Simulation summary

Ba1 O6 P1 V1 [P312, No. 149] by r2SCAN+D3(BJ) → lowest Γ-point phonon frequency excluding acoustic modes (imaginary reported as negative) -103.4 cm⁻¹, average electronic part of the relative permittivity 4.312, directionally averaged long-wavelength refractive index 2.077
ordered Si0.5Ge0.5 [R-3m, No. 166], biaxially strained by +3% in the (11-20) plane by GFN1-xTB (tight binding) → strain energy per atom 18.76 meV atom⁻¹, average in-plane stress (tensile positive) 4.147 GPa
C1 N2 Ta1 V2 [Cm, No. 8], using the TaNb2CN2 cell parameters by DFT (r2SCAN) → DOS near EF (about ±0.2 eV) 0.745 states/eV per atom, ħω_p (directional average) 2.953 eV, product of resistivity and electron mean free path, averaged over directions 12.89 10⁻¹⁶ Ω m²
C3 Cd1 Mg2 N6 [C2/m, No. 12] by DFT (r2SCAN) → directionally averaged hole effective mass (harmonic mean) 1.054 m_0, modulus of rigidity (Hill average) 30.30 GPa, Young's modulus E in the Hill approximation 82.88 GPa, maximum zone-centre phonon frequency ω_max of the modelled cell 2138 cm⁻¹, enthalpy of mixing ΔH_mix from the R-3m end members MgCN2 and CdCN2 5.760 meV atom⁻¹, Voigt-Reuss-Hill Poisson ratio ν_VRH 0.368
dehydroxylated pyrophyllite (Al2Si4O11) by HSE06+D3(BJ) → ΔEf -3.0 eV atom⁻¹
Al1 B1 N1 Sb1 [Pmm2, No. 25] by DFT (PBEsol) → DOS near EF (about ±0.2 eV) 0.255 states/eV per atom, Fermi-surface average of vF 7.085 10⁵ m/s
Nb1 O6 Pb2 Ti1 [P4/mmm, No. 123], biaxially strained by -1% in the (001) plane by r2SCAN+rVV10+SOC → V/N 13 Å³/atom
Ba1 Ge1 P1 Rh2 [I4mm, No. 107] by hybrid DFT (HSE06) → DOS near EF (about ±0.2 eV) 0.313 states/eV per atom
Ag1 Li1 S1 [Pmn21, No. 31] by DFT (PBEsol) (remark: doubtful) → static dielectric constant ε0 12
ordered SrS0.25Se0.75 [P4/mmm, No. 123] by PET-OMat-S (machine-learned potential) → V/N 30 Å³/atom
Cu1 Rh2 V1 [Ama2, No. 40] by vdW-DF-cx (remark: doubtful: it includes the strain energy of another functional's geometry) → ΔEf -0.2 eV atom⁻¹
In1 S2 Y1 [P63/mmc, No. 194] by DFT (r2SCAN) → directionally averaged hole effective mass (harmonic mean) 0.323 m_0
Co1 Ga1 Ni2 [P4/mmm, No. 123] by r2SCAN+rVV10 → DOS near EF (about ±0.2 eV) 0.578 states/eV per atom, Fermi-surface average of vF 2.873 10⁵ m/s, spin polarization around the Fermi energy -62.89 %, maximum local spin moment 1.783 μ_B
As4 Ga3 In4 P3 [R3m, No. 160], uniaxially strained by +3% along [0001], zero transverse strain by PBE0 → theoretical electronic band gap 1.0 eV
Br2 I2 Sn1 [C2/c, No. 15], at 4.5 GPa by HSE06+D3(BJ) → V/N 31 Å³/atom
Ag1 Cr2 O8 Sc1 [I-4m2, No. 119], at 7.5 GPa by DFT (r2SCAN) → theoretical electronic band gap 0.5 eV
Ba1 Bi1 H1 Hg1 [P4/nmm, No. 129] by DFT-LDA (remark: without LO-TO splitting) → highest optical phonon frequency at Γ 672 cm⁻¹
Ga1 La1 Se2 [P21, No. 4] by HISS+SOC → lowest Γ-point phonon frequency excluding acoustic modes (imaginary reported as negative) 59.99 cm⁻¹
ordered Sc0.5In0.5N [R3m, No. 160] by rSCAN → electron effective mass 0.22 m_0
Ag2 In2 La1 Mg1 [P-3m1, No. 164] by DFT (r2SCAN) → (ρλ)_c 16.44 10⁻¹⁶ Ω m²
wurtzite AlN [P63mc, No. 186], biaxially strained by -2.4% in the (11-20) plane by GLLB-SC → theoretical minimum direct band gap 6.715 eV [experimental value: unstrained AlN (2H, P63mc): band gap 6.2 eV (direct)]
ordered BaGaTa0.5Nb0.5O5 [P-1, No. 2], under biaxial strain of +2.4% in the (001) plane, other dimensions fixed by DFT (PBEsol) → lowest Γ-point phonon frequency excluding acoustic modes (imaginary reported as negative) 61.77 cm⁻¹, average electronic part of the relative permittivity 4.526, directionally averaged long-wavelength refractive index 2.127
Gd1 O2 Sc1 [R-3m, No. 166], at 8 GPa by SCAN+rVV10 → magnetization M 1.8 Bohr magnetons per atom
alpha-B, +2.25% uniaxial strain parallel to [11-20] by MGGAC → theoretical electronic band gap 2.1 eV [experimental value: unstrained B (phase not stated): band gap 1.5 eV (0 K)]